| crystal | symmetry | functional | result |
|---|---|---|---|
| HgC3NH4Cl2 | P-1 | r2SCAN+rVV10 | energy separation between the two highest valence bands 0.34 eV |
| Hf2ON2 | C2/m | r2SCAN with spin–orbit coupling | spin-orbit-induced spin splitting in the valence band 0.00 meV; valence-band linear Rashba/Dresselhaus spin-splitting coefficient 0.00 eV Å; SOC-induced conduction-band spin splitting 0.00 meV; conduction-band spin-splitting constant α 0.00 eV Å |
| Ni3GaGe3 | R-3 | r2SCAN | average atomic basin volume of nickel from Bader analysis 12.7 Å3; average atomic basin volume of gallium from Bader analysis 13.4 Å3; average atomic basin volume of germanium from Bader analysis 16.5 Å3 |
| V3Ru | Fm-3m | r2SCAN | average atomic basin volume of vanadium from Bader analysis 10.8 Å3; average atomic basin volume of ruthenium from Bader analysis 20.0 Å3 |
| C10H20N2O8 | Pc | r2SCAN+rVV10 shifted to the HSE06 gap | refractive index n (λ → ∞) 1.59; electronic dielectric constant 2.52; index of refraction n for 589 nm light 1.60; optical birefringence (λ → ∞) 0.072; Δn at 589 nm 0.076; Abbe number V_d 68 |
| Ti2NbB6 | P6/mmm | r2SCAN | reflectance at 450 nm 50 %; reflectance at 550 nm 53 %; reflectance at 633 nm 54 %; reflectance at 650 nm 54 % |
| GeNb3S6 | P63/mcm | r2SCAN | volume-normalised absorption cross-section of a small spherical particle in water over 400–700 nm 7.5 μm²/μm³; volume-normalised absorption cross-section of a small spherical particle in water over 700–1350 nm 1.2 μm²/μm³ |
| Rb2CoCrSe4 | Fddd | r2SCAN+rVV10 | zz component of the Se electric-field-gradient tensor in its principal axis system -10.3 ×10²¹ V/m²; EFG asymmetry parameter η at the Se site 0.04 |
| EuCrF6 | Fm-3m | HSE06 | computed energy band gap 3.09 eV |
| Ba2Ge | Pnma | r2SCAN | energy separation between the two highest valence bands 0.19 eV |
| Rb2Ba2NpO6 | C2/m | r2SCAN | electron effective mass at 5° from the normal to the bc plane 11 m₀; electron effective mass at 5° from the c axis 16 m₀; m_e* along b 18 m₀ |
| C4H16I4N2O2Sn | P21/c | r2SCAN+rVV10 | average atomic basin volume of nitrogen from Bader analysis 12.8 Å3; average atomic basin volume of hydrogen from Bader analysis 4.7 Å3; average atomic basin volume of tin from Bader analysis 25.0 Å3; average atomic basin volume of carbon from Bader analysis 7.7 Å3; average atomic basin volume of oxygen from Bader analysis 16.3 Å3; average atomic basin volume of iodine from Bader analysis 49.6 Å3 |
| Mg4IrPd2 | R-3m | r2SCAN | computed band gap in the presence of spin-orbit coupling 0.00 eV |
| Nb8Ge | Fmmm | r2SCAN | unscreened Drude ħω_p 3.55 eV; lowest unscreened intraband plasma energy over electric-field directions 2.93 eV; lowest plasmon energy 21.20 eV; plasmonic figure of merit −ε′/ε″ at 633 nm 0.32; solar absorptivity of the opaque material 33 %; visible light transmittance of a 10 nm film 20 % |
| Mg2Au3 | Fdd2 | r2SCAN | volume-normalised absorption cross-section of a small spherical particle in water over 400–700 nm 14 μm²/μm³; volume-normalised absorption cross-section of a small spherical particle in water over 700–1350 nm 3.1 μm²/μm³ |
| LaAu2GaGe | P4/nmm | r2SCAN | average volume per atom 20.8 Å^3/atom |